Simulation summary

Task: estimate the DFT-r2SCAN result for O vacancy decorated with 2 H atoms near the amorphous Al$_{2}$O$_{3}$/amorphous InGaZnO$_{4}$ interface (z = 2.4 Å into amorphous InGaZnO$_{4}$, with z = 0 at interface 1) (remark: one site in one model; a nearby site is lower; a lower state of another sort isn't counted; a lower structure may be missing; not checked against measurements).
Answer: passivation energy gain relative to 2 free H atoms (positive = bound), for charge +2 both with and without the added atoms 6.25 eV and total detachment energy of 2 H to free atoms, Fermi level at the conduction band edge of amorphous InGaZnO$_{4}$ 6.25 eV

Task: estimate the DFT-HSE06 result for O vacancy decorated with 2 H atoms near the amorphous HfO$_{2}$/amorphous InGaZn$_{4}$O$_{7}$ interface (z = 1.8 Å into amorphous InGaZn$_{4}$O$_{7}$, with z = 0 at interface 1) (remark: one site in one model; a lower structure may be missing; the passivant doesn't stay bonded at the defect; not checked against measurements).
Answer: binding energy against dissociation into 2 free H atoms (positive = bound), at E$_{F}$ = E$_{V}$ of amorphous InGaZn$_{4}$O$_{7}$ 10.54 eV, −ΔE for the capture of 2 free H atoms, E$_{F}$ at midgap of a-InGaZn$_{4}$O$_{7}$ 8.06 eV and total detachment energy of 2 H to free atoms, Fermi level at the conduction band edge of amorphous InGaZn$_{4}$O$_{7}$ 5.59 eV

Task: estimate the DFT-r2SCAN result for O vacancy decorated with 2 H atoms near the amorphous Al$_{2}$O$_{3}$/amorphous InGaZn$_{4}$O$_{7}$ interface (z = 0.1 Å into amorphous Al$_{2}$O$_{3}$, with z = 0 at interface 1) (remark: one site in one model; a nearby site is lower; a lower state of another sort isn't counted; a lower structure may be missing; not checked against measurements).
Answer: passivation energy gain relative to 2 free H atoms (positive = bound), for charge +2 both with and without the added atoms 5.58 eV and total detachment energy of 2 H to free atoms, Fermi level at the conduction band edge of amorphous InGaZn$_{4}$O$_{7}$ 5.58 eV

Q: What does DFT-r2SCAN give for O vacancy decorated with 2 H atoms near the amorphous SiO$_{2}$/amorphous InGaZnO$_{4}$ interface (z = 0.7 Å into amorphous InGaZnO$_{4}$, with z = 0 at interface 2) (remark: one site in one model; a lower structure may be missing; not checked against measurements)?
A: The passivation energy gain relative to 2 free H atoms (positive = bound), for charge +2 both with and without the added atoms is 5.30 eV.

Q: What does HISS give for V_O with 2 added H near the m-HfO$_{2}$(001)/a-SiO$_{2}$ interface (1.5 Å from interface 1 in m-HfO$_{2}$) (remark: one site in one model; not checked against measurements)?
A: The binding energy (positive if bound) relative to 2 free H atoms (Fermi level at the CBM of monoclinic HfO2) is 6.52 eV.

Task: estimate the DFT-HSE06 result for a Ga vacancy with added 2 H near the interface of amorphous HfO2 on amorphous InGa3Zn2O8 (3.0 Å into the amorphous InGa3Zn2O8 from interface 1) (remark: one site in one model; the defect moves or rebonds away from this site; includes a wider rearrangement of the stack; the passivant doesn't stay bonded at the defect; an unsure charge correction; not checked against measurements).
Answer: passivation energy gain relative to 2 free H atoms (positive = bound), for charge +2 both with and without the added atoms 9.72 eV, passivation energy gain relative to 2 free H atoms (positive = bound), for charge +1 both with and without the added atoms 8.73 eV and binding energy against dissociation into 2 free H atoms (positive = bound), at E$_{F}$ = E$_{V}$ of amorphous InGa$_{3}$Zn$_{2}$O$_{8}$ 9.71 eV

Task: estimate the DFT-HSE06 result for an O vacancy with added 2 H near the interface of amorphous HfO2 on amorphous In3GaZn2O8 (0.0 Å into the amorphous HfO2 from interface 2) (remark: one site in one model; includes a wider rearrangement of the stack; a lower structure may be missing; not checked against measurements).
Answer: passivation energy gain relative to 2 free H atoms (positive = bound), for charge +2 both with and without the added atoms 4.98 eV

Q: What does DFT-HSE06 give for a Ga vacancy with added 2 H near the interface of amorphous Al2O3 on amorphous InGa3Zn2O8 (2.2 Å into the amorphous InGa3Zn2O8 from interface 1) (remark: one site in one model; the defect moves or rebonds away from this site; not checked against measurements)?
A: The total detachment energy of 2 H to free atoms, Fermi level at the conduction band edge of amorphous InGa$_{3}$Zn$_{2}$O$_{8}$ is 6.59 eV.

Q: What does DFT-HSE06 give for an O vacancy with added 2 H near the interface of amorphous HfO2 on amorphous InGaZnO4 (0.8 Å into the amorphous InGaZnO4 from interface 1) (remark: one site in one model; a nearby site is lower; a lower state of another sort isn't counted; includes a wider rearrangement of the stack; a lower structure may be missing; the passivant doesn't stay bonded at the defect; not checked against measurements)?
A: The binding energy against dissociation into 2 free H atoms (positive = bound), at E$_{F}$ = E$_{V}$ of amorphous InGaZnO$_{4}$ is 10.83 eV, the −ΔE for the capture of 2 free H atoms, E$_{F}$ at midgap of a-InGaZnO$_{4}$ is 8.21 eV and the total detachment energy of 2 H to free atoms, Fermi level at the conduction band edge of amorphous InGaZnO$_{4}$ is 5.59 eV.

Task: estimate the DFT-HSE06 result for an O vacancy with added 2 H near the interface of amorphous Al2O3 on amorphous SiO2 (2.1 Å into the amorphous Al2O3 from interface 1) (remark: one site in one model; an unsure charge correction; a lower structure may be missing; not checked against measurements).
Answer: passivation energy gain relative to 2 free H atoms (positive = bound), for charge +2 both with and without the added atoms 4.22 eV and −ΔE for the capture of 2 free H atoms, E$_{F}$ at midgap of a-Al$_{2}$O$_{3}$ 4.22 eV

Q: What does DFT-r2SCAN give for an O vacancy with added 2 H near the interface of amorphous Al2O3 on bixbyite In2O3(001) (5.2 Å into the amorphous Al2O3 from interface 1) (remark: one site in one model; not checked against measurements)?
A: The passivation energy gain relative to 2 free H atoms (positive = bound), for charge 0 both with and without the added atoms is 5.53 eV.

Task: estimate the DFT-r2SCAN result for O vacancy decorated with 2 H atoms near the amorphous Al$_{2}$O$_{3}$/amorphous In$_{3}$GaZn$_{2}$O$_{8}$ interface (z = 0.4 Å into amorphous Al$_{2}$O$_{3}$, with z = 0 at interface 2) (remark: one site in one model; a nearby site is lower; a lower state of another sort isn't counted; includes a wider rearrangement of the stack; a lower structure may be missing; the passivant doesn't stay bonded at the defect; the defect moves or rebonds away from this site; its depth differs with its charge; not checked against measurements).
Answer: binding energy against dissociation into 2 free H atoms (positive = bound), at E$_{F}$ = E$_{V}$ of amorphous In$_{3}$GaZn$_{2}$O$_{8}$ 7.31 eV and −ΔE for the capture of 2 free H atoms, E$_{F}$ at midgap of a-In$_{3}$GaZn$_{2}$O$_{8}$ 6.13 eV